r2SCAN+rVV10 predicts that ordered Mg$_{0.5}$Cd$_{0.5}$Te$_{0.5}$Se$_{0.5}$ (No. 9) has an elastic constant (C44) of 21.1 GPa, an elastic constant (C55) of 21.3 GPa, an elastic constant (C66) of 8.2 GPa, an elastic constant (C15) of -0.4 GPa, an elastic constant (C25) of -0.1 GPa and an elastic constant (C35) of -0.5 GPa. r2SCAN meta-GGA predicts that V$_{3}$Ni$_{4}$P$_{4}$ (No. 6) has an elastic constant (C11) of 275 GPa, an elastic constant (C12) of 128 GPa, an elastic constant (C13) of 116 GPa, an elastic constant (C22) of 270 GPa, an elastic constant (C23) of 136 GPa and an elastic constant (C33) of 360 GPa. r2SCAN+rVV10 gives C16H20Mo6N6O22Zn (P-1) an elastic constant (C11) of 81.2 GPa, an elastic constant (C12) of 24.4 GPa, an elastic constant (C13) of 25.1 GPa, an elastic constant (C22) of 52.7 GPa, an elastic constant (C23) of 33.9 GPa and an elastic constant (C33) of 62.7 GPa. r2SCAN meta-GGA predicts that CaAuF5 (P-1) has an elastic constant (C45) of -10.2 GPa, an elastic constant (C46) of 1.8 GPa and an elastic constant (C56) of 2.4 GPa.